Calculated properties

monoclinic HfO₂ (P2₁/c), (Sc_Hf + Sc_Hf) complex, most stable configuration of each charge state by DD-r²SCAN (remark: not checked against measurements) → relaxation volume of the defect with charge 0 0.5 Å³, biaxial strain coefficient of the formation energy, (001) plane, tensile strain positive, charge state q = 0 -25 meV/%, strain derivative of the defect formation energy under uniaxial tension along [100], charge state 0 -35 meV/%
Si, (S_Si + Cᵢ) complex, most stable configuration of each charge state by DD-r²SCAN → relaxation volume (charge state +1, electron reservoir at the VBM) 6.3 Å³, relaxation volume of the defect with charge +1, electron chemical potential at the CBM 3.6 Å³, lowest (most negative or least positive) strain derivative of the formation energy among defect orientations, (001) biaxial tension, charge state +1, Fermi level at the valence band maximum -141 meV/%, upper bound over defect orientations of the formation energy change per unit tensile biaxial strain in the (001) plane, charge +1, Fermi level at VBM 133 meV/%, lowest slope of formation energy vs. tensile strain among defect orientations, uniaxial stress along [110], charge +1, Fermi level at the valence band maximum -77 meV/%, strain coefficient of the formation energy (tension positive) for uniaxial loading along [110] with free lateral relaxation, most positive over orientations, charge +1, Fermi level at EV 88 meV/%
C (Fd3̄m), (Be_C + Sn_C) complex, most stable configuration of each charge state by r²SCAN → relaxation volume (charge state -1, electron reservoir at the VBM) 18.3 Å³, relaxation volume of the defect with charge -1, electron chemical potential at the CBM 17.5 Å³, dE_f/dε_∥ ((001) biaxial strain, tension positive, charge state -1, EF = E_VBM) -919 meV/%, lowest slope of formation energy vs. tensile strain among defect orientations, uniaxial stress along [110], charge -1, Fermi level at the valence band maximum -522 meV/%, strain coefficient of the formation energy (tension positive) for uniaxial loading along [110] with free lateral relaxation, most positive over orientations, charge -1, Fermi level at EV -385 meV/%
Nb₂N (P3̄1m), Clᵢ center, a further low-energy position, kick-out configuration with Cl in place of N and host N off its regular sites, Cl neighboring 6 Nb and lying 0.04 Å off the closest ideal N site by r²SCAN (remark: rough, from a coarse k-mesh) → relaxation volume 15.3 Å³
cubic BAs (F4̄3m), (Si_As + V_B) complex, most stable configuration of each charge state by r²SCAN (remark: not checked against measurements) → relaxation volume (charge state -1, electron reservoir at the VBM) -3.3 Å³, relaxation volume of the defect with charge -1, electron chemical potential at the CBM -2.2 Å³, lowest (most negative or least positive) strain derivative of the formation energy among defect orientations, (001) biaxial tension, charge state -1, Fermi level at the valence band maximum 8 meV/%, upper bound over defect orientations of the formation energy change per unit tensile biaxial strain in the (001) plane, charge -1, Fermi level at VBM 118 meV/%, lowest slope of formation energy vs. tensile strain among defect orientations, uniaxial stress along [110], charge -1, Fermi level at the valence band maximum -40 meV/%, strain coefficient of the formation energy (tension positive) for uniaxial loading along [110] with free lateral relaxation, most positive over orientations, charge -1, Fermi level at EV 80 meV/%
beta-Ga₂O₃ (C2/m), (Be_Ga + Zn_Ga) complex, most stable configuration of each charge state by HSE (remark: not checked against measurements) → relaxation volume (charge state -1, electron reservoir at the VBM) -3.1 Å³, relaxation volume of the defect with charge -1, electron chemical potential at the CBM -10.5 Å³
monoclinic ZrO₂, (Sr_Zr + Ta_Zr) complex, most stable configuration of each charge state by HSE (remark: not checked against measurements) → relaxation volume (charge state -1, electron reservoir at the VBM) 8.5 Å³, relaxation volume of the defect with charge -1, electron chemical potential at the CBM 9.1 Å³, dE_f/dε_∥ ((001) biaxial strain, tension positive, charge state -1, EF = E_VBM) -202 meV/%, formation energy change per unit tensile strain under [100] uniaxial stress, q = -1, EF at the valence band maximum -90 meV/%
hafnon (HfSiO₄), (Al_Si + N_O) complex, most stable configuration of each charge state by HSE (remark: not checked against measurements) → relaxation volume (charge state +3, electron reservoir at the VBM) 8.2 Å³, relaxation volume of the defect with charge +3, electron chemical potential at the CBM 20.0 Å³
c-BN, (C_N + C_N) complex, most stable configuration of each charge state by r²SCAN (remark: not checked against measurements) → relaxation volume (charge state +1, electron reservoir at the VBM) 4.1 Å³, relaxation volume of the defect with charge +1, electron chemical potential at the CBM 4.6 Å³, lowest (most negative or least positive) strain derivative of the formation energy among defect orientations, (001) biaxial tension, charge state +1, Fermi level at the valence band maximum -193 meV/%, upper bound over defect orientations of the formation energy change per unit tensile biaxial strain in the (001) plane, charge +1, Fermi level at VBM -84 meV/%, lowest slope of formation energy vs. tensile strain among defect orientations, uniaxial stress along [110], charge +1, Fermi level at the valence band maximum -128 meV/%, strain coefficient of the formation energy (tension positive) for uniaxial loading along [110] with free lateral relaxation, most positive over orientations, charge +1, Fermi level at EV 43 meV/%
zircon-type ZrSiO₄, Brᵢ center, ground-state configuration along the migration path by HSE (remark: a rival form or path lies close; not checked against measurements) → relaxation volume (charge state +1, electron reservoir at the VBM) 15.3 Å³, relaxation volume of the defect with charge +1, electron chemical potential at the CBM 19.7 Å³
zinc-blende SiC, (Al_Si + Al_Si) complex, most stable configuration of each charge state by HSEsol (remark: not checked against measurements) → relaxation volume of the defect with charge 0 7.2 Å³, minimum dE_f/dε over defect orientations for biaxial tensile strain in the (001) plane, charge state 0 -169 meV/%, biaxial strain coefficient of the defect formation energy ((001) plane, tensile positive), highest value over all orientations, charge state 0 -79 meV/%, rate of change of the formation energy with uniaxial-stress tensile strain along [110], q = 0, lowest value over orientations -117 meV/%, dE_f/dε for uniaxial stress ∥ [110] (ε > 0 in tension, q = 0, max. over orientations) 33 meV/%
CoSi₂ (Fm3̄m), (Reᵢ + V_Co) complex, in a hole beside the vacant site by r²SCAN → relaxation volume in a 192-site supercell 10.9 Å³, nearest defect atom–Si distance 2.36 Å, separation between the Re defect and the vacancy center 2.46 Å, net atomic charge of the Re defect atom from Bader analysis -0.98 e
sphalerite (ZnS), Geᵢ center, ground-state configuration along the migration path by HSE (remark: a rival form or path lies close; not checked against measurements) → relaxation volume of the defect with charge 0 32.1 Å³
corundum (Al₂O₃), (Ca_Al + Mg_Al) complex, most stable configuration of each charge state by r²SCAN (remark: the pair may not be bound; not checked against measurements) → relaxation volume (charge state -2, electron reservoir at the VBM) 17.4 Å³, relaxation volume of the defect with charge -2, electron chemical potential at the CBM 1.5 Å³, dE_f/dε_∥ ((001) biaxial strain, tension positive, charge state -2, EF = E_VBM) -698 meV/%, lowest slope of formation energy vs. tensile strain among defect orientations, uniaxial stress along [100], charge -2, Fermi level at the valence band maximum -259 meV/%, strain coefficient of the formation energy (tension positive) for uniaxial loading along [100] with free lateral relaxation, most positive over orientations, charge -2, Fermi level at EV -234 meV/%
sinoite (Si₂N₂O), (Al_Si + Al_Si) complex, most stable configuration of each charge state by HSEsol (remark: not checked against measurements) → relaxation volume of the defect with charge 0 12.8 Å³
C-type Y₂O₃, (Hf_Y + N_O) complex, most stable configuration of each charge state by r²SCAN (remark: not checked against measurements) → relaxation volume (charge state -1, electron reservoir at the VBM) -2.4 Å³, relaxation volume of the defect with charge -1, electron chemical potential at the CBM -6.7 Å³
wurtzite BeO (P63mc), F on O's site next to a vacancy of O, in its lowest form at each charge by r²SCAN (remark: not checked against measurements) → relaxation volume (charge state +1, electron reservoir at the VBM) 0.2 Å³, relaxation volume of the defect with charge +1, electron chemical potential at the CBM 8.1 Å³, dE_f/dε_∥ ((001) biaxial strain, tension positive, charge state +1, EF = E_VBM) 68 meV/%, lowest slope of formation energy vs. tensile strain among defect orientations, uniaxial stress along [100], charge +1, Fermi level at the valence band maximum 18 meV/%, strain coefficient of the formation energy (tension positive) for uniaxial loading along [100] with free lateral relaxation, most positive over orientations, charge +1, Fermi level at EV 29 meV/%
GaP, Brᵢ center, ground-state configuration along the migration path by HSE (remark: not checked against measurements) → relaxation volume (charge state +1, electron reservoir at the VBM) 28.0 Å³, relaxation volume of the defect with charge +1, electron chemical potential at the CBM 24.8 Å³
WAl₅ (P6₃22), (Cᵢ + V_Al) complex, Al vacancy on the 2d site by r²SCAN → relaxation volume in a 216-site supercell 3.2 Å³, nearest defect atom–Al distance 1.96 Å, separation between the C defect and the vacancy center 1.90 Å
wurtzite ZnO (P63mc), Ag on Zn's site next to N on O's site, in its lowest form at each charge by DD-r²SCAN (remark: not checked against measurements) → relaxation volume of the defect with charge 0 8.0 Å³, biaxial strain coefficient of the formation energy, (001) plane, tensile strain positive, charge state q = 0 -100 meV/%, rate of change of the formation energy with uniaxial-stress tensile strain along [100], q = 0, lowest value over orientations -46 meV/%, dE_f/dε for uniaxial stress ∥ [100] (ε > 0 in tension, q = 0, max. over orientations) -18 meV/%
MoN (Pnma), Sᵢ center, alternative low-energy site, S kicks out a host N atom and occupies its site, coordinated by 6 Mo and 6 N, 0.06 Å from the nearest ideal N position, with host N displaced off-lattice by r²SCAN (remark: rough, from a coarse k-mesh) → relaxation volume 19.9 Å³
ordered Hf₀.₅Zr₀.₅O₂ (Pc), (C_O + Sc_Hf) complex, ordered alloy, lowest-energy configuration for each charge state by r²SCAN (remark: the pair may not be bound; not checked against measurements) → relaxation volume (charge state -3, electron reservoir at the VBM) 11.1 Å³, relaxation volume of the defect with charge -3, electron chemical potential at the CBM 4.8 Å³, dE_f/dε_∥ ((001) biaxial strain, tension positive, charge state -3, EF = E_VBM) -144 meV/%, formation energy change per unit tensile strain under [100] uniaxial stress, q = -3, EF at the valence band maximum 29 meV/%
rock-salt TiC (Fm3̄m), Be_Ti center by RPBE (remark: not checked against measurements) → relaxation volume -1.3 Å³, slope of the defect formation energy versus biaxial strain in the (001) plane (tensile positive) 29 meV/%, ∂E_form/∂ε for [100] uniaxial loading with free lateral relaxation, tensile strain positive 11 meV/%
rhombohedral perovskite AlLaO₃, Sc_Al center, most stable configuration of each charge state by HSEsol (remark: rough, as the host's stress is far from linear; not checked against measurements) → relaxation volume (charge state +1, electron reservoir at the VBM) 12.9 Å³, relaxation volume of the defect with charge +1, electron chemical potential at the CBM 11.1 Å³